Calculations on interstitial carbon close to the interface of SiO2 with the (1-100) face of 4H-SiC (0.9 Å into the 4H-SiC from interface 1, bonded to 3 C at charge +2, bonded to 3 C + 1 Si at charge -4) with HSE06 (remark: one site in one model; one charge is only metastable; includes a wider rearrangement of the stack; the defect moves or rebonds away from this site; not converged with the cell's size; an unsure charge correction; this method missed its lab check) yield a transition level above valence band of 4H-SiC (-3/-4) of 3.15 eV, a transition level below conduction band of 4H-SiC (-3/-4) of -0.02 eV, a transition level above valence band of amorphous SiO2 (-3/-4) of 5.30 eV and a transition level below conduction band of amorphous SiO2 (-3/-4) of 2.17 eV.